DFT results

Calculations on the etch step (*Si)2(*SiH)SiBr + H2O(g) → (*Si)2SiBr(OH) + *SiH2 (H2O breaking the Si-Si dimer bond) on Si(100)-(2×1), with one H on each dimer atom (1.18 nm² cell) with r2SCAN+rVV10 (remark: not checked against measurements) yield an adsorption energy E_ads before reaction (negative = exothermic) of -0.29 eV and a ΔE (separated reactants → product) of -0.81 eV.